1. (001) In2Al surface (space group C2/c), 13.3 Å film: PBEsol+D3(BJ) density of states within about 0.2 eV of the Fermi energy 0.470 states/eV per atom
2. HfTiV2Ge2 (space group I4mm): r2SCAN+SOC density of states within about 0.4 eV of the Fermi energy 0.560 states/eV per atom
3. (001) KAgF3 surface (space group Pnma), 12.0 Å film: DFT-LDA (remark: doubtful: it includes the strain energy of another functional's geometry) surface energy 0.40 J/m²
4. Al3AsSb2 (space group P63mc): DFT (PBEsol) formation energy per atom -0.18 eV atom⁻¹
5. Ti2FeIr2PdZnGa (space group I212121): MACE-MPA-0 (machine-learned potential) polycrystalline transverse sound velocity 2.145 km/s, θD from the mean sound velocity 297.7 K
6. Zr4IrGa (space group P4/mcc), neutral antisite Zr on the Ir sublattice (Zr_Ir), 24-atom cell: OFR2 density of states within about 0.4 eV of the Fermi energy 1.150 states/eV per atom
7. (110) NiTeO4 surface (space group Imma), 4.3 Å film: DFT (PBEsol) (remark: not the ground state) total magnetic moment per atom 0.33 μ_B/atom
8. Y4PoTe3 (space group Pm-3m): r2SCAN meta-GGA formation energy per atom -1.43 eV atom⁻¹